{"compound": "Mg2La2Sb2N", "space_group": "I4/mmm", "method": "PBEsol", "K_0 [GPa]": 66}